DFT results

r2SCAN + T-matrix and Boltzmann transport predicts that S on As's site in cubic BAs (F-43m) (charge +1, no free-carrier scattering, 1e20 defects/cm³) (remark: this method missed its lab check on dopants that give free carriers) has a relative lowering of the 300 K lattice thermal conductivity of 82 % and an additional thermal resistivity at 300 K of 3.2 m K/kW.
PBEsol (partly with r2SCAN force constants) + T-matrix and Boltzmann transport predicts that Ir_C in 4H-SiC (#186) (4H, C(k) site, q = +1, defect concentration 1×10²⁰ cm⁻³, free-carrier scattering neglected, directionally averaged) (remark: the same calculation in r2SCAN missed its lab check on dopants that give free carriers; the defect's scattering is probably a little low; from a small supercell, whose images affect the defect strongly) has a relative lowering of the 300 K lattice thermal conductivity of 70 % and an additional thermal resistivity at 300 K of 5.5 m K/kW.
HSE06 (partly with r2SCAN force constants) + T-matrix and Boltzmann transport predicts that interstitial Na in wurtzite AlN (P63mc) (charge +1, no free-carrier scattering, 1e20 defects/cm³, averaged over directions) (remark: the same calculation in r2SCAN missed its lab check on dopants that give free carriers; the defect's scattering is probably a little low) has a relative lowering of the 300 K lattice thermal conductivity of 38 % and an additional thermal resistivity at 300 K of 1.8 m K/kW.
PBEsol (partly with r2SCAN force constants) + T-matrix and Boltzmann transport gives P on In's site in ZnInGaO4 (R3m) (ordered model, charge +2, no free-carrier scattering, 1e20 defects/cm³, averaged over directions) (remark: the same calculation in r2SCAN missed its lab check on dopants that give free carriers; the defect's scattering is probably a little low; the real, disordered material conducts heat much less well; probably a little high, from the phonon mesh) a relative lowering of the 300 K lattice thermal conductivity of 19 % and an additional thermal resistivity at 300 K of 9.8 m K/kW.
HSE06 (partly with r2SCAN force constants) + T-matrix and Boltzmann transport gives Ba on C's site in C (Fd-3m) (neutral, 1e20 defects/cm³) (remark: the same calculation in r2SCAN missed its lab check; from a small supercell, whose images affect the defect strongly) a relative lowering of the 300 K lattice thermal conductivity of 85 % and an additional thermal resistivity at 300 K of 2.1 m K/kW.
HSE06 (partly with r2SCAN force constants) + T-matrix and Boltzmann transport predicts that Ta on In's site in bixbyite In2O3 (Ia-3) (C2-symmetric In site, charge +2, no free-carrier scattering, 1e20 defects/cm³) (remark: the same calculation in r2SCAN missed its lab check on dopants that give free carriers; the defect's scattering is probably a little low) has a relative lowering of the 300 K lattice thermal conductivity of 9.8 % and an additional thermal resistivity at 300 K of 8.5 m K/kW.
r2SCAN + T-matrix and Boltzmann transport predicts that P on Al's site in alpha-Al2O3 (R-3c) (charge +2, no free-carrier scattering, 1e20 defects/cm³, averaged over directions) (remark: this method missed its lab check on dopants that give free carriers; the defect's scattering is probably a little low) has a relative lowering of the 300 K lattice thermal conductivity of 11 % and an additional thermal resistivity at 300 K of 3.1 m K/kW.
PBEsol (partly with r2SCAN force constants) + T-matrix and Boltzmann transport gives Li_Hf in m-HfO2 (charge state -3, free-carrier scattering neglected, defect concentration 1 × 10²⁰ cm⁻³, directionally averaged) (remark: the same calculation in r2SCAN missed its lab check on dopants that give free carriers; the defect's scattering is probably a little low; the host's anharmonic force constants fit less well than usual; rough, as an atom is too loosely held to be harmonic) a relative lowering of the 300 K lattice thermal conductivity of 30 % and an additional thermal resistivity at 300 K of 32 m K/kW.
HSE06 (partly with r2SCAN force constants) + T-matrix and Boltzmann transport predicts that Er on Ga's site in beta-Ga2O3 (C2/m) (octahedral Ga site, neutral, 1e20 defects/cm³, averaged over directions) (remark: the same calculation in r2SCAN missed its lab check; probably a little high, from the phonon mesh) has a relative lowering of the 300 K lattice thermal conductivity of 22 % and an additional thermal resistivity at 300 K of 17 m K/kW.
r2SCAN + T-matrix and Boltzmann transport predicts that Cl on N's site in BN (F-43m) (charge +1, 1 unpaired electron, no free-carrier scattering, 1e20 defects/cm³) (remark: this method missed its lab check on dopants that give free carriers; the defect's scattering is probably a little low; leaves out scattering by the defect's spin or reorientation) has a relative lowering of the 300 K lattice thermal conductivity of 51 % and an additional thermal resistivity at 300 K of 1.3 m K/kW.
r2SCAN + T-matrix and Boltzmann transport predicts that C on Al's site in AlSb (F-43m) (charge +1, no free-carrier scattering, 1e20 defects/cm³) (remark: this method missed its lab check on dopants that give free carriers; the defect's scattering is probably a little low) has a relative lowering of the 300 K lattice thermal conductivity of 50 % and an additional thermal resistivity at 300 K of 16 m K/kW.
PBEsol (partly with r2SCAN force constants) + T-matrix and Boltzmann transport gives Sb_As in zinc-blende InAs (electrically neutral, 1x10^20 defects/cc) (remark: the same calculation in r2SCAN missed its lab check; the host's gap nearly or wholly closes in this functional) a relative lowering of the 300 K lattice thermal conductivity of 19 % and an additional thermal resistivity at 300 K of 11 m K/kW.